We ran optB86b-vdW on Ga2GeTe3 (R3m) and found that its density is 5.44 g/cm³ and its energy above competing phases is 37 meV/atom.

We ran r2SCAN meta-GGA on intermetallic HfMn3Co4 (Im-3m, No. 229) and found that its density is 9.51 g/cm³, its energy above competing phases is 44 meV/atom, its cohesive energy is 4.59 eV/atom and its states at Fermi level is 0.56 per eV per atom.

When Ru2Cu4Si (ruthenium copper silicide) (I4/mmm, No. 139) is calculated with r2SCAN meta-GGA, the density is 9.54 g/cm³, the energy above competing phases is 70 meV/atom, the cohesive energy is 4.81 eV/atom and the states at Fermi level is 0.38 per eV per atom.

When SrCaZnGeS5 (Pbca, No. 61) is calculated with r2SCAN meta-GGA, the density is 3.48 g/cm³ and the cohesive energy is 4.11 eV/atom.

When Mn5S8 (manganese sulfide) (P-4, No. 81) is calculated with r2SCAN+rVV10, the density is 3.64 g/cm³, the energy above competing phases is 205 meV/atom, the cohesive energy is 3.91 eV/atom and the states at Fermi level is 0.31 per eV per atom.

We ran r2SCAN meta-GGA on spinel MgAl2S4 and found that its density is 2.60 g/cm³, its energy above competing phases is 19 meV/atom and its cohesive energy is 4.34 eV/atom.

We ran r2SCAN+U on NiSc3O6 (nickel scandium oxide) (P-3m1, No. 164) and found that its density is 4.04 g/cm³, its energy above competing phases is 257 meV/atom and its states at Fermi level is 0.16 per eV per atom.

We ran r2SCAN meta-GGA on Fe2CuGe (iron copper germanide) (P4/mmm, No. 123) and found that its density is 8.34 g/cm³, its energy above competing phases is 33 meV/atom, its cohesive energy is 4.29 eV/atom and its states at Fermi level is 0.44 per eV per atom.

We ran r2SCAN meta-GGA on AgPtAuO2 (silver platinum gold oxide) (P2/m, No. 10) and found that its density is 13.04 g/cm³, its energy above competing phases is 48 meV/atom, its cohesive energy is 3.89 eV/atom and its states at Fermi level is 0.18 per eV per atom.

When LiCaP (lithium calcium phosphide) (Imm2, No. 44) is calculated with LAK, the density is 2.22 g/cm³.

We ran r2SCAN meta-GGA on BaZnO2 (barium zinc oxide) (P3121, No. 152) and found that its density is 5.80 g/cm³, its energy above competing phases is -11 meV/atom and its cohesive energy is 4.56 eV/atom.

When LiFe(SO4)F (P-1, No. 2) is calculated with r2SCAN+U, the density is 3.32 g/cm³ and the energy above competing phases is 14 meV/atom. As measured, LiFe(SO4)F (triclinic, P-1) has a density of 3.23 g/cm³.

When ZrPdB (zirconium palladium boride) (Pnma, No. 62) is calculated with r2SCAN meta-GGA, the density is 8.24 g/cm³, the energy above competing phases is 322 meV/atom, the cohesive energy is 5.94 eV/atom and the states at Fermi level is 0.47 per eV per atom.

We ran r2SCAN meta-GGA on GeIrO3 (Pmma, No. 51) and found that its density is 7.09 g/cm³, its energy above competing phases is 336 meV/atom, its cohesive energy is 4.95 eV/atom and its states at Fermi level is 0.21 per eV per atom.

When Zr3Se5 (zirconium selenide) (R-3m, No. 166) is calculated with r2SCAN+rVV10, the density is 5.65 g/cm³, the energy above competing phases is 90 meV/atom, the cohesive energy is 5.43 eV/atom and the states at Fermi level is 0.25 per eV per atom.

We ran r2SCAN meta-GGA on Ta3Ni2Ga (P2/m) and found that its density is 13.88 g/cm³, its energy above competing phases is 2 meV/atom, its cohesive energy is 6.33 eV/atom and its states at Fermi level is 0.74 per eV per atom.

When Sr5GeAs2 (P21/c, No. 14) (no spin) is calculated with r2SCAN meta-GGA, the density is 3.97 g/cm³ and the cohesive energy is 3.38 eV/atom.

When CaBi(PO4)Cl2 (P-1, No. 2) is calculated with r2SCAN+rVV10, the density is 4.26 g/cm³, the energy above competing phases is 62 meV/atom and the cohesive energy is 4.82 eV/atom.

We ran r2SCAN meta-GGA on Ba3Sb2P4 (P21/m, No. 11) and found that its density is 4.24 g/cm³, its energy above competing phases is 112 meV/atom, its cohesive energy is 3.61 eV/atom and its states at Fermi level is 0.33 per eV per atom.

When Cr3ZnB (chromium zinc boride) (P-4m2, No. 115) is calculated with r2SCAN meta-GGA, the density is 6.83 g/cm³, the energy above competing phases is 62 meV/atom, the cohesive energy is 3.77 eV/atom and the states at Fermi level is 0.33 per eV per atom.

We ran r2SCAN meta-GGA on Nb2FeCo (R-3m) and found that its density is 8.64 g/cm³, its energy above competing phases is 59 meV/atom, its cohesive energy is 5.61 eV/atom and its states at Fermi level is 0.80 per eV per atom.

We ran r2SCAN meta-GGA on NiCuSi2 (P-42m) and found that its density is 5.89 g/cm³, its energy above competing phases is 21 meV/atom, its cohesive energy is 4.73 eV/atom and its states at Fermi level is 0.26 per eV per atom.

When RuO4 (C2/c) (no spin) is calculated with r2SCAN+rVV10, the density is 3.82 g/cm³ and the cohesive energy is 4.30 eV/atom. Experimentally, RuO4 (monoclinic, C2/c) has a density of 3.29 g/cm³ (298 K).

We ran r2SCAN+U on LiCuMg3Ni3O8 (R-3m, No. 166) and found that its density is 5.12 g/cm³ and its energy above competing phases is 19 meV/atom.